DFT results

Q: What does r2SCAN give for a defect pair of a fluorine dopant on an oxygen site and an oxygen vacancy defect in alpha-alumina (charge +1, atom: F with 4 Al at 1.92 to 2.17 Å, part of the defect)?
A: The net Bader charge on F in the ground state is -0.95 e.

Q: What does r2SCAN give for a defect pair of a fluorine dopant on an oxygen site and hydrogen in an interstitial position in quartz (silica) in P3221, No. 154 (charge 0, atom: F with 1 Si at 1.59 Å, part of the defect)?
A: The net Bader charge on F in the ground state is -0.84 e.

Task: estimate the r²SCAN on r²SCAN+rVV10 geometries result for an F atom (bonded to Ta; F-Ta 1.87 Å) of intact adsorbed TaF5 on pristine Ru(0001) (surface coverage 0.99 nm⁻²).
Answer: net Bader charge of the fluorine atom in the ground state -0.65 e, F Bader charge (core-hole state, incl. hole charge) 0.02 e and ΔN_Bader of the adsorbate (core-hole state minus ground state, overestimates charge transfer) 0.61

Q: What does r²SCAN on r²SCAN+rVV10 geometries give for an F atom (bonded to W, and to 2 Mo of the surface; one of 2 alike) of intact adsorbed WF6 on bare Mo(110) (coverage 0.89 per nm²) (remark: partly dissociated, with a bond stretched by over 18%; at best metastable, as a reacted form is lower)?
A: The net Bader charge of the fluorine atom in the ground state is -0.72 e, the F Bader charge (core-hole state, incl. hole charge) is -0.07 e and the ΔN_Bader of the adsorbate (core-hole state minus ground state, overestimates charge transfer) is 0.54.

Q: What does r²SCAN on r²SCAN+rVV10 geometries give for an F atom (bonded to Si; one of 2 alike) of intact adsorbed SiF2 on clean RuAl(110) surface (surface coverage 1.00 nm⁻²)?
A: The net Bader charge of the fluorine atom in the ground state is -0.86 e, the F Bader charge (core-hole state, incl. hole charge) is -0.08 e and the ΔN_Bader of the adsorbate (core-hole state minus ground state, overestimates charge transfer) is 0.81.

Q: What does r²SCAN on r²SCAN+rVV10 geometries give for an F atom (bonded to W, and to Zn of the surface) of intact adsorbed WF6 on clean a-InGaZnO4 slab (surface coverage 0.86 nm⁻²) (remark: one small patch, and a learned potential made the glass; partly dissociated, with a bond stretched by over 18%; a bond of the surface opens)?
A: The net Bader charge of the fluorine atom in the ground state is -0.73 e, the F Bader charge (core-hole state, incl. hole charge) is -0.05 e and the ΔN_Bader of the adsorbate (core-hole state minus ground state, overestimates charge transfer) is 0.16.

Task: estimate the r²SCAN on r²SCAN+rVV10 geometries result for an F atom (bonded to 2 Hf of the surface) of reacted XeF2 (split into Xe (on Hf) and 2 × F (on Hf)) on bare monoclinic HfO2(-111) (coverage 0.76 per nm²) (remark: other products may be lower).
Answer: net Bader charge of the fluorine atom in the ground state -0.76 e, F Bader charge (core-hole state, incl. hole charge) -0.01 e and ΔN_Bader of the adsorbate (core-hole state minus ground state, overestimates charge transfer) 0.22